Computed values

CH<sub>3</sub>CH<sub>2</sub>CH<sub>2</sub>* dissociation to CH<sub>3</sub>CHCH<sub>2</sub>* + H* on the IrAl(110) surface exposing both Al and Ir; optB88-vdW//rev-vdW-DF2 (remark: the same calculation in rev-vdW-DF2 missed its lab check); E<sub>a</sub> from the adsorbed reactant: 0.66 eV
gas-phase ion-pair formation e⁻ + c-C4F8O → C4F7O⁺ (SMILES F[C]1OC(F)(F)C(F)(F)C1(F)F) + F⁻ + e⁻, parent molecule: octafluorotetrahydrofuran; PBE0-D3(BJ)//ωB97X-D3(BJ) (remark: not checked against measurements); thermodynamic threshold (T = 0 K): 10.10 eV
gaseous TiO(OH)2⁻, doublet, anion of: dihydroxooxotitanium; ωB97X-D3(BJ); zero-point vibrational energy: 0.753 eV; min. harmonic vib. freq.: 82 cm^-1; maximum harmonic vibrational wavenumber: 3937 cm^-1
Si (silicon), interstitial Ag atom (Ag<sub>i</sub>); DD-RSH-CAM; d<sub>min</sub>(Ag–Si), q = +1: 2.49 angstrom